DFT results

Q: What does RPBE give for Cl diffusion along the coherent interface of Ir(111) with Ru(0001) (matched at 1:1 surface cells, rotated by 0°, Ru strained by 0.5% and 0.5%) (remark: the same calculation in r2SCAN missed its lab check; an idealized interface; the defect probably lies lower away from the interface)?
A: The energy of the Cl interstitial or interstitialcy above the most stable state of Cl there is 3.10 eV.